{"formula": "C4H6N6O3", "sg": "C2/c", "xc": "r2SCAN+rVV10", "electron mass (at 11° from a) [m_e]": 22, "electron mass (along b) [m_e]": 34}
{"formula": "Sr₃Mn₂Cu₂As₄", "sg": "#164", "xc": "r²SCAN", "calculated least direct gap [eV]": 0.90}
{"formula": "YSc₅In₂", "sg": "#55", "xc": "r²SCAN", "site moments (Y) [μB]": 0.30, "site moments (In) [μB]": -0.07}
{"formula": "La2Mg4RuIr", "sg": "Amm2", "xc": "r²SCAN", "bulk modulus [GPa]": 56}
{"formula": "Y₄BiSb₂As", "sg": "#10", "xc": "r2SCAN+rVV10", "elastic constant (C44) [GPa]": 58.3, "elastic constant (C55) [GPa]": 58.1, "elastic constant (C66) [GPa]": 43.9, "elastic constant (C15) [GPa]": -19.4, "elastic constant (C25) [GPa]": 19.4, "elastic constant (C35) [GPa]": 0.2}
{"formula": "Na₃Li₂RuO₆", "sg": "#12", "xc": "HSE", "sizes of the largest moments within atomic spheres (Ru) [μB]": 0.51, "sizes of the largest moments within atomic spheres (O) [μB]": 0.13}
{"formula": "VRh₆Pt", "sg": "#123", "xc": "r²SCAN", "elastic constant (C11) [GPa]": 490, "elastic constant (C12) [GPa]": 132, "elastic constant (C13) [GPa]": 209, "elastic constant (C33) [GPa]": 422, "elastic constant (C44) [GPa]": 181, "elastic constant (C66) [GPa]": 114}
{"formula": "B2 LuRh", "xc": "r²SCAN", "states at the Fermi level [per eV per atom]": 0.32}